| Compound | Symmetry | Theory | Energy span from the hole-doping limit to the electron-doping limit [eV] |
|---|---|---|---|
| CaN2Zr | R-3m, rhombohedral | derived from HSE06, and from the study of doping limits (r2SCAN, against HSE06's band edges) | 1.92 |
| Cd2CuGaS4 | I-42m, tetragonal | derived from HSE06, and from the study of doping limits (r2SCAN, against HSE06's band edges) | 1.22 |
| Mg2N8Si5 | Cc, monoclinic | derived from HSE06, and from the study of doping limits (r2SCAN, against HSE06's band edges) | 2.81 |
| Lu2O5Zr | P-1, triclinic | derived from HSE06, and from the study of doping limits (r2SCAN, against HSE06's band edges) | 2.34 |
| O7Pt2Sc2 | Fd-3m, cubic | derived from HSE06, and from the study of doping limits (r2SCAN, against HSE06's band edges) | 2.77 |
| Te3Y2 | Fddd, orthorhombic | derived from HSE06, and from the study of doping limits (r2SCAN+rVV10, against HSE06's band edges) | 1.95 |
| GeIn2Se | I-42d, tetragonal | derived from HSE06, and from the study of doping limits (r2SCAN+rVV10, against HSE06's band edges) | 0.81 |
| CdGe2MgP4 | I-4, tetragonal | derived from HSE06, and from the study of doping limits (r2SCAN, against HSE06's band edges) | 1.44 |
| Al2MgS2Te2 | R-3m, rhombohedral | derived from HSE06+D3, and from the study of doping limits (r2SCAN+rVV10, against HSE06's band edges) | 1.51 |
| In2O7Ti2 | C2/m, monoclinic | derived from HSE06, and from the study of doping limits (r2SCAN, against HSE06's band edges) | 2.48 |
| defect chalcopyrite Al2CdTe4 | - | derived from HSE06, and from the study of doping limits (r2SCAN, against HSE06's band edges) | 1.60 |
| Sn3O4 | P21/c | derived from HSE06, and from the study of doping limits (r2SCAN+rVV10, against HSE06's band edges) | 2.96 |